Calculated properties

compound; space group; case; theory; result
LuY₂Cu; #123; -; GGA-PBEsol; "softest optical mode frequency at q = 0 (negative if unstable) 84.53 cm⁻¹; ab-plane electron-phonon resistivity at room temperature 42.75 μΩ·cm; c-axis electron-phonon resistivity at room temperature 117.2 μΩ·cm; electron-phonon coupling constant λ 0.592; 300 K electron mean free path 2.517 nm"
In₂Al₄N₅P; #156; -; r²SCAN; softest optical mode frequency at q = 0 (negative if unstable) 51.03 cm⁻¹
SrAg₅; #216; at 2 GPa; LDA; softest optical mode frequency at q = 0 (negative if unstable) 55.34 cm⁻¹
Nb₃Ru₄Cu; #139; -; GGA-PBEsol; softest optical mode frequency at q = 0 (negative if unstable) 81.04 cm⁻¹